Simulation summary

Nb$_{4}$NiGa(102) (space group No. 124), NM calculation by r2SCAN → surface energy 2.57 J/m²